Computed values

hybrid DFT (HSE06) gives a (001)-oriented surface of cesium lead oxide Cs₄PbO₄ (P2₁/c) (terminated by 2 Cs, with O beneath, from the bulk band edges) an E_vac − E_CBM of 0.38 eV.
hybrid DFT (HSE06) predicts that a (001)-oriented surface of ordered Hf₀.₈₇₅Zr₀.₁₂₅O₂ (I4̄m2) (terminated by 4 O, with 4 Hf beneath, from the bulk band edges) has an E_vac − E_CBM of 2.84 eV.
hybrid DFT (HSE06) predicts that a (010)-oriented surface of zinc beryllium selenide ZnBeSe₂ (Pna2₁) (Se-terminated, with ZnBe, pattern: 2 of 2 that end so beneath, from the bulk band edges) has an E_vac − E_CBM of 2.66 eV.
r2SCAN+U predicts that a (010)-oriented surface of Ca₂CoTeO₆ (P2₁/c) (O-terminated, with O beneath, from the bulk band edges) has an E_vac − E_CBM of 3.95 eV.
hybrid DFT (HSE06) predicts that the (112) surface of Mg2ZnMoN4 (I-42m) (ending in 3 N over Mg2ZnMo, from the bulk band edges) has an E_vac − E_CBM of 4.15 eV.
hybrid DFT (HSE06) gives the (11-20) surface of Ba3In(BO3)3 (R-3) (ending in half a plane of Ba2O2 over Ba, from the bulk band edges) an E_vac − E_CBM of -0.90 eV.
hybrid DFT (HSE06) gives a (001)-oriented surface of MnGe₂F₆ (C2/c) (F-terminated, with GeF₂ beneath, from the bulk band edges) an E_vac − E_CBM of 2.07 eV.
hybrid DFT (HSE06) predicts that a (112̄0)-oriented surface of cobalt gold sulfide CoAuS₂ (R3̄m) (CoAuS₂-terminated, with CoAuS₂ beneath, from the bulk band edges) has an E_vac − E_CBM of 4.62 eV.